optB86b-vdW run on Sr2PdTeO6 [C2/m], Na substituting for Sr, 1 in 6 (remark: doubtful) finished: total spin moment m_s of the cell = 0.467 μB, maximum local spin moment = 0.093 μB
DFT (PBEsol) run on Ba3LaO4 [C2/m] (remark: without LO-TO splitting) finished: highest Γ-point phonon frequency = 363 cm^-1
DFT (r2SCAN) run on (010)-oriented HfW2RuO8 surface [#35], d_slab = 6.9 Å finished: mean nearest-neighbour distance = 1.919 Å, geometric slab thickness excluding atomic radii = 6.464 Å, shortest interatomic distance d_min = 1.837 Å
PET-OMAD-S (machine-learned potential) run on Rb2TaF2Br4 [C2/m], Te substituting for Br (site 2 of 2), 1 in 16 finished: energy of substitution = 1.03 eV
DFT (r2SCAN) run on (11-20)-oriented CuZnOS surface [#156], d_slab = 8.3 Å (remark: doubtful: it includes the strain energy of another functional's geometry) finished: γ_surf = 0.59 J m⁻²
DFT (PBEsol) run on wurtzite-derived Mg2PN3, Se substituting for P, 1-in-6 replacement finished: total spin moment m_s of the cell = 1 μB, maximum local spin moment = 0.292 μB
DFT (PBEsol) run on Ga6P5Sb [#156], neutral Ga vacancy (site 5 of 6), supercell size: 48 atoms, reference: pure elements (remark: doubtful) finished: E_f = 3.13 eV
MVS run on (11-20)-oriented ordered AlP0.5As0.5 surface [#187], d_slab = 5.5 Å finished: computed lowest direct band-gap energy E_dir = 0.229 eV
DFT (r2SCAN) run on (100)-oriented TaPd2Cu surface [#139], d_slab = 3.8 Å finished: computed energy band gap = 0.00 eV
DFT-LDA run on Y3RhPd2Sn3 [P31m], Bi substituting for Sn, 1 in 9 finished: density of states within about 0.4 eV of the Fermi energy = 0.494 states/eV per atom
DFT (r2SCAN) run on (001)-oriented pyrite-type palladium pernitride surface, d_slab = 12.1 Å finished: work function φ = 4.13 eV
DFT (r2SCAN) run on (110)-oriented Y3Co2Zn surface [#123], d_slab = 9.4 Å (remark: doubtful) finished: work function φ = 3.39 eV